A sheet of tantalum disulfide (bilayer, 0° twist, S atop Ta) was studied in rev-vdW-DF2, where its density of states within about 0.2 eV of the Fermi energy equals 0.516 states/eV per atom and its binding energy per unit area between the two layers equals 0.374 J/m^2.